Calculated properties

PBE+D3(BJ) gives AlCl3 (C2/m) (-0.5% uniaxial strain along [010]) an energy relative to the unstrained cell of 0.142 meV/atom and a uniaxial stress, positive in tension of -0.343 GPa.